Relaxed structures from a DFT study of these cases:
- a regular Si-Si bond with added 2 H near the interface of SiO2 on Si0.5Ge0.5(001) strained to Si
- a regular Si-Si bond near the interface of SiO2 on Si0.5Ge0.5(001) strained to Si

They can include metastable forms and reference structures, such as a clean host or a free molecule. Learned potentials proposed many of the starting structures, and made any amorphous part.

A periodic cell (Ge44H8O69Si89, charge +2), relaxed in r2SCAN:
210
Lattice="10.8886 0 0 0 10.8886 0 0.5626 0.159 30.5215" pbc="T T T"
O 0.262 0.145 0.003
O 2.841 8.157 0.14
O 8.372 2.66 0.253
Si 4.371 4.136 0.625
Si 1.672 7.077 0.558
Si 3.916 9.32 0.596
Si 1.291 1.213 0.688
Si 7.272 1.539 0.741
Si 7.472 7.323 0.701
Si 9.104 9.085 0.681
Si 9.454 3.773 0.801
Si 2.78 5.39 1.862
Ge 0.097 8.215 1.928
Ge 5.605 8.207 1.899
Ge 5.693 2.773 2.032
Si 8.293 5.479 1.952
Si 2.793 10.861 1.988
Si 8.27 10.795 2.088
Ge 0.116 2.636 2.153
Ge 4.204 1.359 3.329
Ge 4.194 6.753 3.259
Si 1.522 4.072 3.372
Si 7.008 4.132 3.415
Ge 9.691 6.763 3.383
Si 1.466 9.521 3.374
Si 6.863 9.522 3.436
Ge 9.623 1.246 3.496
Si 2.852 8.144 4.712
Si 2.867 2.731 4.767
Si 8.303 2.729 4.814
Ge 0.145 5.37 4.825
Ge 5.541 5.408 4.78
Si 8.277 8.149 4.764
Ge 5.514 10.86 4.838
Ge 0.125 10.772 4.888
Ge 1.527 1.333 6.172
Ge 6.95 1.35 6.194
Si 9.644 4.023 6.206
Si 4.188 4.055 6.173
Ge 1.548 6.781 6.168
Ge 6.945 6.769 6.175
Si 9.593 9.445 6.208
Si 4.136 9.471 6.169
Ge 5.567 2.735 7.609
Ge 11.017 2.683 7.625
Si 8.27 5.348 7.585
Si 2.857 5.381 7.598
Ge 11.009 8.127 7.601
Ge 5.538 8.151 7.594
Si 2.815 10.803 7.595
Si 8.274 10.814 7.6
Ge 4.166 1.316 8.94
Ge 9.621 1.277 9.016
Si 1.532 4.028 8.971
Si 6.965 4.026 9.022
Ge 9.611 6.72 8.959
Ge 4.171 6.757 9.023
Si 1.476 9.48 8.997
Si 6.935 9.474 8.973
Si 8.278 2.649 10.442
Si 2.859 2.687 10.382
Ge 10.999 5.326 10.362
Ge 5.586 5.369 10.44
Si 2.791 8.145 10.423
Si 8.27 8.104 10.357
Ge 5.537 10.819 10.351
Ge 10.999 10.779 10.471
Si 4.141 9.532 11.743
Ge 6.901 1.248 11.815
Ge 1.554 1.311 11.803
Si 4.192 4 11.784
Si 9.667 3.984 11.775
Ge 1.441 6.717 11.786
Ge 6.988 6.759 11.835
Si 9.571 9.391 11.788
Si 2.826 5.337 13.141
Ge 5.523 8.223 13.125
Ge 5.535 2.662 13.244
Ge 11.058 2.682 13.223
Si 8.363 5.308 13.19
Ge 10.89 8.033 13.247
Si 8.188 10.658 13.191
Si 2.888 10.845 13.252
Ge 9.585 1.195 14.418
Ge 4.155 6.779 14.444
Si 6.999 3.993 14.541
Si 1.501 9.403 14.459
Si 1.572 4.049 14.616
Si 6.854 9.385 14.709
Ge 4.202 1.328 14.769
Ge 9.555 6.631 14.789
Ge 5.882 5.707 15.747
Si 10.812 10.534 15.687
Si 8.374 2.607 15.878
Si 2.816 8.127 15.906
Si 7.567 7.455 15.954
Si 3.064 2.971 16.142
Ge 11.139 5.332 16.136
H 9.869 9.487 16.157
Ge 5.645 10.857 16.197
O 0.666 0.431 16.887
Si 10.075 3.504 17.2
Si 4.362 4.668 17.27
Si 3.98 9.56 17.32
Si 7.351 1.204 17.433
Si 1.869 6.587 17.397
O 2.247 2.388 17.462
Si 0.732 1.815 17.718
O 3.156 5.648 17.801
H 3.003 10.508 17.92
O 8.462 10.975 17.908
Ge 7.335 7.79 18.29
H 9.574 3.894 18.532
O 5.156 4.099 18.555
O 6.925 2.156 18.689
O 10.213 8.979 18.72
O 1.272 7.211 18.773
Si 8.694 9.614 18.806
Si 5.291 8.692 19.015
O 0.431 1.35 19.217
Si 6.428 3.54 19.387
O 7.61 4.665 19.447
Si 10.827 7.705 19.547
O 9.796 6.429 19.593
Si 8.192 6.154 19.821
O 5.737 10.073 19.808
O 4.678 7.667 20.128
H 8.47 9.986 20.191
Si 11.007 1.341 20.79
O 5.911 3.203 20.864
O 11.188 8.236 21.033
O 9.408 1.252 21.109
O 0.71 2.722 21.333
O 7.952 6.394 21.409
Si 5.638 10.532 21.368
O 0.793 10.877 21.397
O 4.682 0.927 21.492
O 3.333 3.149 21.504
Si 4.777 2.511 21.792
Si 4.598 7.764 21.752
O 7.104 10.932 21.895
O 1.634 5.077 22.018
Si 11.045 9.521 22.023
Si 8.656 0.313 22.212
Si 1.874 3.462 22.154
O 3.087 7.381 22.16
O 5.002 9.278 22.183
O 9.468 9.798 22.319
O 5.607 6.72 22.449
Si 7.1 6.203 22.777
Si 2.389 6.158 22.951
O 7.108 4.651 23.25
O 5.262 2.735 23.319
O 0.895 9.205 23.415
O 8.737 1.072 23.624
O 1.722 2.876 23.645
O 3.562 5.319 23.689
O 7.689 7.105 23.98
O 1.417 6.731 24.098
Si 6.282 3.626 24.2
H 2.213 3.265 24.375
Si 0.717 8.102 24.578
O 10.062 7.777 24.818
Si 8.081 1.263 25.073
O 7.218 2.632 25.064
Si 3.976 5.177 25.23
O 5.438 4.508 25.267
Si 8.619 7.292 25.286
O 7.172 10.847 25.446
O 2.834 4.19 25.842
O 3.995 6.618 25.943
O 1.356 8.646 25.943
O 9.303 1.431 26.118
O 8.722 5.863 26.066
O 5.482 8.829 26.214
O 8.03 8.442 26.27
Si 6.903 9.59 26.439
H 2.838 10.665 26.384
O 0.769 2.689 26.646
Si 4.571 7.716 26.977
Si 2.193 9.509 27.014
Si 2.041 3.57 27.101
Si 10.177 2.26 27.177
O 9.4 3.647 27.522
Si 8.967 5.212 27.521
O 3.328 8.511 27.645
O 3.09 2.624 27.885
O 6.908 10.205 27.945
O 5.238 4.202 27.959
O 1.606 4.809 28.036
O 5.442 6.888 28.082
O 1.184 10.041 28.171
O 5.381 1.5 28.262
O 10.156 6.073 28.252
O 10.395 1.248 28.44
O 7.595 5.329 28.366
Si 4.543 2.851 28.535
Si 6.016 5.474 28.619
Si 6.143 0.267 28.987
Si 0.584 5.544 29.031
Si 11.013 10.796 29.113
O 9.883 9.74 29.639
O 1.418 6.728 29.758
H 7.73 7.251 29.797
O 5.073 10.253 29.816
O 7.237 0.927 29.973
H 2.405 2.176 30.125
O 4.383 3.133 30.132
O 10.956 4.461 30.113
O 5.753 5.388 30.234

A periodic cell (Ge44H8O69Si89, charge +2), relaxed in r2SCAN:
210
Lattice="10.8886 0 0 0 10.8886 0 0.5626 0.159 30.5215" pbc="T T T"
O 2.847 8.183 0.131
O 8.371 2.686 0.261
Si 1.674 7.104 0.548
Si 4.402 4.15 0.616
Si 3.927 9.344 0.587
Si 1.3 1.263 0.675
Si 7.489 7.359 0.73
Si 9.129 9.116 0.714
Si 7.284 1.553 0.75
Si 9.441 3.809 0.816
Si 2.8 5.415 1.849
Ge 0.128 8.25 1.949
Ge 5.616 8.249 1.914
Si 2.808 0.015 1.975
Ge 5.718 2.807 2.048
Si 8.304 5.518 1.986
Si 8.295 10.835 2.112
Ge 0.118 2.67 2.154
Ge 4.217 1.4 3.336
Ge 4.206 6.787 3.268
Si 1.537 4.11 3.37
Si 7.021 4.173 3.445
Ge 9.714 6.809 3.407
Si 1.495 9.571 3.387
Ge 9.638 1.296 3.523
Si 6.88 9.567 3.453
Si 2.882 8.196 4.729
Si 2.889 2.783 4.776
Si 8.328 2.786 4.846
Ge 0.178 5.419 4.839
Ge 5.561 5.464 4.809
Si 8.309 8.21 4.787
Ge 5.538 0.027 4.854
Ge 0.161 10.832 4.905
Ge 1.558 1.396 6.199
Ge 6.972 1.408 6.219
Si 4.205 4.108 6.197
Si 9.675 4.089 6.233
Ge 1.576 6.835 6.188
Ge 6.977 6.837 6.198
Si 4.167 9.529 6.192
Si 9.629 9.515 6.234
Ge 5.595 2.798 7.637
Si 2.887 5.444 7.628
Si 8.312 5.431 7.613
Ge 0.163 8.197 7.625
Ge 5.582 8.227 7.625
Si 2.856 10.871 7.622
Si 8.314 10.892 7.63
Ge 0.168 2.759 7.655
Ge 4.202 1.381 8.985
Si 1.56 4.105 9.02
Si 6.993 4.114 9.035
Ge 4.216 6.822 9.042
Ge 9.653 6.808 8.999
Si 1.528 9.544 9.028
Si 6.98 9.558 9.009
Ge 9.654 1.371 9.052
Si 2.902 2.767 10.425
Ge 11.049 5.433 10.42
Si 8.309 8.192 10.403
Ge 5.599 10.908 10.407
Si 8.318 2.779 10.469
Ge 5.624 5.444 10.475
Si 2.868 8.22 10.455
Ge 11.038 10.851 10.479
Ge 1.589 1.371 11.817
Ge 6.945 1.399 11.849
Si 4.232 4.088 11.838
Si 9.667 4.139 11.833
Ge 1.532 6.807 11.84
Si 9.614 9.492 11.825
Si 4.246 9.57 11.796
Ge 7.019 6.839 11.875
Ge 11.085 2.794 13.18
Si 2.917 5.436 13.234
Ge 5.613 8.267 13.246
Si 8.246 10.819 13.201
Si 2.968 10.905 13.238
Ge 5.597 2.805 13.328
Si 8.373 5.468 13.313
Ge 10.972 8.145 13.263
Ge 9.625 1.374 14.426
Si 1.596 9.496 14.473
Si 1.587 4.091 14.599
Ge 4.243 6.861 14.619
Si 7.024 4.158 14.702
Si 6.955 9.547 14.731
Ge 4.245 1.379 14.754
Ge 9.635 6.816 14.851
Si 10.876 10.672 15.6
H 9.898 9.579 15.834
Si 8.356 2.675 15.952
Si 2.768 8.155 15.986
Si 2.958 2.872 16.109
Ge 11.117 5.327 16.102
Ge 5.719 5.609 16.077
Si 8.175 8.2 16.247
Ge 5.621 10.881 16.214
O 0.424 0.336 17.053
Si 10.067 3.54 17.255
Si 4.162 4.46 17.313
Si 7.331 1.187 17.442
O 2.155 2.196 17.376
Si 1.803 6.514 17.412
Si 3.927 9.611 17.351
Si 0.635 1.772 17.766
Ge 6.748 7.05 17.779
O 8.523 0.152 17.914
O 3.031 5.526 17.853
H 2.998 10.587 17.979
Si 8.785 9.435 18.128
O 4.98 3.883 18.587
H 9.629 3.98 18.592
O 6.814 2.002 18.747
O 10.254 8.964 18.667
O 1.136 7.047 18.789
Si 5.188 8.506 18.925
H 7.893 9.025 19.235
O 0.474 1.469 19.316
Si 6.277 3.378 19.411
O 9.52 6.457 19.402
O 7.497 4.457 19.454
Si 10.682 7.61 19.486
Si 7.955 6.019 19.658
O 5.751 9.82 19.75
O 4.586 7.49 20.058
Si 10.908 1.2 20.823
O 5.753 3.09 20.889
O 9.291 1.034 20.992
O 11.046 8.031 20.998
O 7.726 6.353 21.237
Si 5.558 10.346 21.283
O 0.682 10.68 21.299
O 4.624 0.76 21.386
O 0.52 2.483 21.632
O 3.171 2.898 21.575
Si 4.463 7.612 21.68
Si 4.655 2.325 21.797
O 7.01 10.736 21.846
Si 10.929 9.342 21.951
Si 8.559 0.127 22.133
O 1.516 4.867 22.109
O 2.955 7.189 22.063
O 4.835 9.138 22.093
O 9.342 9.598 22.193
Si 1.757 3.255 22.304
O 5.478 6.622 22.44
Si 6.987 6.106 22.67
Si 2.3 6.002 22.947
O 7.002 4.541 23.106
O 5.192 2.553 23.31
O 0.797 9.075 23.343
O 8.715 0.891 23.539
O 3.512 5.211 23.675
O 1.72 2.743 23.828
O 7.645 6.97 23.874
Si 6.237 3.508 24.105
O 1.376 6.633 24.105
H 2.242 3.194 24.498
Si 0.646 8.004 24.539
O 9.989 7.676 24.758
O 7.252 2.564 24.93
Si 8.114 1.199 24.994
O 5.427 4.393 25.199
Si 3.993 5.122 25.202
Si 8.539 7.195 25.202
O 7.199 10.817 25.455
O 2.849 4.201 25.898
O 4.089 6.589 25.854
O 1.266 8.594 25.894
O 9.367 1.438 25.995
O 8.657 5.786 26.015
O 7.946 8.353 26.18
O 5.435 8.869 26.243
H 2.805 10.57 26.319
Si 6.896 9.56 26.431
O 0.79 2.705 26.7
Si 4.561 7.688 26.94
Si 2.139 9.433 26.959
Si 10.176 2.241 27.129
Si 2.075 3.562 27.156
O 9.36 3.602 27.488
Si 8.966 5.178 27.478
O 3.256 8.406 27.58
O 3.14 2.597 27.898
O 5.288 4.19 27.942
O 6.96 10.169 27.945
O 1.675 4.784 28.128
O 10.202 6.032 28.14
O 5.439 6.876 28.053
O 1.157 9.996 28.126
O 5.447 1.488 28.244
O 10.348 1.198 28.374
O 7.628 5.354 28.372
Si 4.604 2.835 28.527
Si 6.041 5.478 28.603
Si 6.191 0.246 28.978
Si 0.589 5.558 29.022
Si 11.02 10.789 29.077
O 9.907 9.75 29.668
O 1.383 6.767 29.762
H 7.763 7.277 29.823
O 5.097 10.246 29.793
O 7.262 0.908 29.993
O 4.461 3.119 30.127
O 10.903 4.517 30.113
H 2.429 2.29 30.17
O 5.769 5.406 30.218
O 0.88 0.36 30.442

A periodic cell (Ge44H8O69Si89, charge +1, net moment 1 μB), relaxed in r2SCAN:
210
Lattice="10.8886 0 0 0 10.8886 0 0.5626 0.159 30.5215" pbc="T T T"
O 2.867 8.148 0.138
O 8.383 2.656 0.249
Si 4.388 4.136 0.634
Si 1.695 7.073 0.59
Si 3.937 9.308 0.633
Si 1.323 1.221 0.709
Si 9.134 9.088 0.748
Si 7.285 1.533 0.761
Si 9.453 3.772 0.834
Si 7.498 7.336 0.758
Si 2.8 5.387 1.875
Ge 5.624 8.218 1.945
Ge 5.719 2.788 2.043
Si 8.315 5.483 1.989
Ge 0.138 8.219 1.961
Si 2.817 10.867 2.007
Si 8.28 10.811 2.116
Ge 0.115 2.627 2.169
Ge 4.209 6.756 3.307
Ge 4.222 1.378 3.359
Si 1.536 4.074 3.398
Ge 9.713 6.779 3.424
Si 1.492 9.541 3.427
Si 7.023 4.149 3.465
Si 6.881 9.543 3.484
Ge 9.627 1.257 3.551
Si 2.88 8.167 4.741
Si 2.893 2.756 4.788
Si 8.327 2.756 4.847
Ge 5.562 5.424 4.826
Si 8.31 8.181 4.791
Ge 0.172 5.387 4.85
Ge 0.151 10.801 4.923
Ge 5.534 10.889 4.869
Ge 1.554 1.373 6.222
Ge 6.969 1.387 6.238
Si 4.201 4.077 6.233
Ge 1.572 6.808 6.209
Ge 6.978 6.813 6.219
Si 4.158 9.502 6.218
Si 9.667 4.058 6.257
Si 9.619 9.476 6.263
Ge 5.595 2.768 7.649
Si 2.873 5.415 7.634
Si 8.305 5.401 7.618
Ge 0.157 8.165 7.634
Ge 5.582 8.204 7.628
Si 2.844 10.847 7.626
Si 8.296 10.855 7.625
Ge 0.166 2.734 7.663
Ge 4.191 1.354 9.007
Si 1.555 4.077 9.049
Ge 9.656 6.764 9.025
Si 1.516 9.521 9.045
Si 6.962 9.541 9.038
Ge 9.636 1.335 9.053
Si 6.99 4.088 9.059
Ge 4.205 6.802 9.053
Si 2.902 2.744 10.44
Ge 11.041 5.384 10.445
Si 2.86 8.203 10.449
Si 8.309 8.168 10.39
Ge 5.567 10.883 10.428
Si 8.315 2.742 10.463
Ge 5.603 5.413 10.466
Ge 11.023 10.833 10.47
Ge 1.568 1.353 11.829
Ge 1.541 6.779 11.846
Si 9.605 9.471 11.823
Si 4.182 9.574 11.835
Ge 6.918 1.393 11.865
Si 4.228 4.071 11.871
Si 9.668 4.064 11.863
Ge 7.011 6.809 11.855
Ge 11.094 2.742 13.239
Ge 10.966 8.111 13.225
Ge 5.601 8.254 13.185
Si 8.227 10.804 13.169
Si 2.915 5.417 13.257
Si 8.338 5.397 13.26
Si 2.865 10.88 13.287
Ge 5.575 2.791 13.369
Ge 9.626 1.261 14.47
Ge 4.273 6.868 14.614
Si 1.476 9.455 14.55
Si 1.598 4.079 14.664
Si 7.033 4.142 14.748
Si 6.927 9.545 14.674
Ge 4.154 1.398 14.793
Ge 9.63 6.749 14.753
Si 10.879 10.687 15.823
Si 8.406 2.633 15.97
Si 2.811 8.184 15.965
Ge 11.133 5.392 16.107
Ge 5.812 5.704 16.103
Si 8.248 8.202 16.072
Ge 5.586 10.881 16.145
Si 3.06 3.01 16.208
O 1.029 0.767 16.678
Si 10.067 3.623 17.285
Si 9.409 9.706 17.301
Si 7.215 1.225 17.37
Si 4.228 4.637 17.373
Si 1.831 6.605 17.389
Si 3.973 9.616 17.38
Si 0.82 2.034 17.632
O 2.322 2.602 17.709
Ge 6.924 7.174 17.766
O 3.054 5.653 17.935
H 3.074 10.566 18.099
O 8.219 10.855 18.181
O 6.76 2.056 18.701
H 9.713 3.926 18.688
O 5.004 4.043 18.681
O 1.119 7.266 18.706
O 10.063 9.092 18.717
H 0.399 0.116 18.853
Si 5.358 8.563 18.884
H 7.667 10.432 18.889
O 0.389 1.065 19.09
Si 6.331 3.464 19.384
O 7.584 4.504 19.393
O 9.589 6.506 19.45
Si 10.658 7.732 19.44
Si 8.014 6.068 19.653
O 6.067 9.849 19.727
O 4.776 7.575 20.062
Si 10.978 1.278 20.774
O 5.92 3.15 20.899
O 11.081 8.197 20.934
O 0.78 2.681 21.014
O 9.396 1.251 21.073
O 4.702 0.827 21.226
Si 5.695 10.446 21.216
O 7.767 6.327 21.251
O 0.757 10.813 21.331
O 3.326 3.015 21.486
Si 4.778 2.373 21.729
Si 4.603 7.713 21.671
O 1.655 5.04 21.838
O 7.091 10.967 21.817
Si 10.962 9.447 21.945
Si 1.855 3.431 21.999
O 3.075 7.346 22.042
O 4.995 9.249 22.049
O 9.382 9.756 22.139
Si 8.627 0.296 22.178
O 5.553 6.705 22.486
Si 7.043 6.118 22.699
Si 2.365 6.121 22.825
O 7.001 4.56 23.157
O 5.25 2.516 23.267
O 0.797 9.169 23.338
O 1.484 2.858 23.456
O 8.769 0.984 23.608
O 3.488 5.259 23.605
O 1.34 6.692 23.924
O 7.742 6.972 23.879
Si 6.22 3.505 24.125
H 1.884 3.222 24.257
Si 0.68 8.048 24.505
O 10.033 7.741 24.791
O 7.219 2.571 24.98
Si 8.091 1.211 25.062
O 5.331 4.358 25.168
Si 3.91 5.114 25.156
Si 8.594 7.212 25.238
O 7.183 10.797 25.423
O 2.726 4.188 25.774
O 4.024 6.565 25.839
O 1.393 8.584 25.823
O 8.727 5.804 26.036
O 9.316 1.421 26.083
O 7.962 8.366 26.187
O 5.44 8.814 26.193
Si 6.876 9.547 26.43
H 2.833 10.589 26.372
O 0.772 2.664 26.652
Si 4.555 7.653 26.925
Si 2.165 9.429 26.972
Si 2.046 3.553 27.104
Si 10.178 2.228 27.184
O 9.39 3.612 27.509
Si 8.993 5.189 27.518
O 3.279 8.401 27.586
O 3.151 2.623 27.817
O 5.316 4.159 27.918
O 6.912 10.17 27.925
O 5.442 6.834 28.009
O 1.639 4.773 28.068
O 1.106 9.948 28.077
O 10.212 6.043 28.19
O 5.402 1.458 28.254
O 10.389 1.191 28.413
O 7.629 5.351 28.358
Si 4.591 2.83 28.521
Si 6.042 5.449 28.608
Si 6.168 0.234 29.006
Si 0.607 5.531 29.054
Si 11.033 10.751 29.104
O 9.909 9.734 29.688
O 1.433 6.716 29.775
H 7.755 7.276 29.849
O 5.103 10.217 29.824
O 7.265 0.912 29.969
O 4.425 3.137 30.103
O 10.925 4.461 30.109
H 2.439 2.251 30.195
O 5.754 5.388 30.206
O 0.956 0.292 30.427

A periodic cell (Ge44H8O69Si89, charge +2), relaxed in r2SCAN:
210
Lattice="10.8886 0 0 0 10.8886 0 0.5626 0.159 30.5215" pbc="T T T"
O 2.85 8.134 0.118
O 8.369 2.643 0.237
Si 4.373 4.126 0.613
Si 1.675 7.063 0.566
Si 3.923 9.295 0.602
Si 1.296 1.219 0.688
Si 7.269 1.519 0.738
Si 7.483 7.323 0.744
Si 9.12 9.076 0.73
Si 9.434 3.76 0.822
Si 2.78 5.375 1.854
Ge 0.124 8.211 1.945
Ge 5.606 8.208 1.926
Ge 5.708 2.781 2.024
Si 8.298 5.473 1.979
Si 2.797 10.856 1.977
Si 8.264 10.799 2.097
Ge 0.095 2.616 2.161
Ge 4.204 1.37 3.333
Ge 4.191 6.744 3.287
Si 1.519 4.065 3.382
Ge 9.7 6.771 3.409
Si 1.479 9.533 3.409
Ge 9.607 1.244 3.537
Si 7.007 4.138 3.454
Si 6.865 9.533 3.466
Si 2.867 8.158 4.723
Si 2.88 2.747 4.769
Si 8.312 2.746 4.835
Ge 0.157 5.38 4.835
Ge 5.544 5.415 4.811
Si 8.296 8.175 4.774
Ge 5.517 10.882 4.848
Ge 0.134 10.791 4.909
Ge 1.54 1.364 6.204
Ge 6.952 1.376 6.225
Si 4.184 4.067 6.218
Si 9.652 4.051 6.241
Ge 1.559 6.799 6.194
Ge 6.964 6.806 6.201
Si 4.144 9.495 6.199
Si 9.602 9.469 6.253
Ge 0.157 2.732 7.645
Ge 5.579 2.759 7.635
Si 2.86 5.407 7.622
Si 8.29 5.395 7.602
Ge 0.143 8.155 7.621
Ge 5.571 8.2 7.611
Si 2.829 10.837 7.609
Si 8.28 10.851 7.623
Ge 4.173 1.346 8.993
Ge 9.629 1.339 9.041
Si 1.541 4.071 9.04
Si 6.974 4.083 9.041
Ge 4.196 6.796 9.036
Ge 9.642 6.755 9.012
Si 1.504 9.51 9.03
Si 6.944 9.533 9.034
Si 2.885 2.734 10.428
Si 8.306 2.751 10.448
Ge 11.029 5.377 10.44
Si 2.851 8.193 10.435
Si 8.297 8.159 10.378
Ge 5.545 10.88 10.424
Ge 5.593 5.409 10.453
Ge 11.015 10.829 10.454
Ge 1.557 1.342 11.829
Ge 6.916 1.392 11.841
Ge 1.533 6.773 11.84
Ge 7.001 6.803 11.847
Si 9.594 9.473 11.802
Si 4.171 9.556 11.834
Si 4.211 4.066 11.853
Si 9.657 4.064 11.868
Ge 11.062 2.711 13.237
Ge 10.96 8.125 13.208
Ge 5.582 8.229 13.184
Si 8.213 10.797 13.152
Ge 5.584 2.802 13.341
Si 2.904 5.402 13.253
Si 8.34 5.417 13.273
Si 2.858 10.867 13.294
Ge 9.596 1.237 14.485
Si 1.549 4.067 14.643
Ge 4.262 6.844 14.616
Si 1.473 9.436 14.565
Si 6.92 9.529 14.648
Si 7.025 4.147 14.733
Ge 4.213 1.356 14.765
Ge 9.637 6.786 14.751
Si 10.973 10.765 15.845
Si 8.399 2.664 15.961
Si 2.807 8.152 15.979
Si 3.088 3 16.088
Ge 11.116 5.393 16.098
Ge 5.843 5.732 16.105
Si 8.25 8.238 16.087
Ge 5.603 10.833 16.167
O 1.075 0.991 16.566
Si 10.051 3.653 17.299
Si 4.248 4.616 17.306
Si 9.536 9.684 17.345
Si 7.227 1.23 17.366
Si 1.82 6.566 17.402
Si 3.958 9.592 17.384
Si 0.7 1.988 17.775
O 2.317 2.551 17.843
Ge 6.932 7.198 17.793
O 3.029 5.558 17.903
H 3.039 10.568 18.038
O 8.438 10.956 18.059
H 2.709 2.982 18.621
O 4.927 3.867 18.595
O 6.803 2 18.734
H 9.604 3.997 18.659
O 1.102 7.172 18.731
O 10.015 8.952 18.724
Si 5.312 8.539 18.912
H 8.631 0.28 19.001
O 11.162 1.113 19.057
Si 6.266 3.397 19.388
O 7.463 4.491 19.388
O 9.568 6.394 19.456
Si 10.635 7.624 19.479
Si 7.979 6.029 19.671
O 5.944 9.814 19.756
O 4.711 7.493 20.023
Si 10.885 1.143 20.664
O 9.261 0.998 20.889
O 5.784 3.089 20.872
O 11.032 8.081 20.968
O 0.597 2.536 21.176
O 4.634 0.755 21.276
O 7.73 6.306 21.252
Si 5.598 10.353 21.261
O 0.678 10.71 21.293
O 3.186 2.893 21.414
Si 4.504 7.611 21.64
Si 4.659 2.31 21.735
O 1.54 4.89 21.913
O 7.004 10.802 21.894
O 2.983 7.187 21.966
O 4.848 9.15 22.043
Si 10.925 9.362 21.955
Si 8.561 0.158 22.144
Si 1.739 3.277 22.072
O 9.338 9.631 22.184
O 5.485 6.625 22.44
Si 6.979 6.07 22.69
Si 2.297 6 22.833
O 6.953 4.499 23.098
O 5.131 2.519 23.26
O 0.796 9.092 23.333
O 8.759 0.966 23.507
O 1.547 2.708 23.558
O 3.461 5.178 23.592
O 1.323 6.615 23.95
O 7.641 6.918 23.889
Si 6.171 3.466 24.09
H 1.954 3.136 24.322
Si 0.636 7.972 24.498
O 9.976 7.662 24.702
O 7.177 2.505 24.899
Si 8.097 1.177 24.979
Si 3.903 5.084 25.145
O 5.334 4.342 25.155
Si 8.548 7.162 25.216
O 7.218 10.749 25.366
O 2.734 4.162 25.791
O 4.022 6.552 25.79
O 1.288 8.498 25.853
O 9.323 1.427 25.99
O 8.693 5.759 26.019
O 7.957 8.328 26.175
O 5.439 8.801 26.16
H 2.747 10.527 26.269
Si 6.881 9.524 26.394
O 0.756 2.656 26.648
Si 4.545 7.64 26.881
Si 2.116 9.382 26.934
Si 10.155 2.204 27.136
Si 2.032 3.534 27.11
O 9.354 3.573 27.491
Si 8.964 5.151 27.501
O 3.263 8.384 27.535
O 3.123 2.592 27.833
O 5.281 4.143 27.904
O 6.909 10.168 27.883
O 5.424 6.818 27.973
O 1.63 4.759 28.07
O 1.107 9.928 28.075
O 5.39 1.442 28.235
O 10.185 6.006 28.172
O 7.604 5.324 28.349
O 10.34 1.143 28.35
Si 4.573 2.807 28.511
Si 6.015 5.435 28.582
Si 6.162 0.217 28.974
Si 0.584 5.516 29.038
Si 11.01 10.735 29.072
O 9.897 9.712 29.673
O 1.4 6.712 29.761
H 7.741 7.252 29.837
O 5.103 10.19 29.796
O 7.252 0.892 29.952
O 4.425 3.109 30.099
O 10.913 4.453 30.108
H 2.424 2.267 30.198
O 5.722 5.384 30.184
O 0.915 0.315 30.396
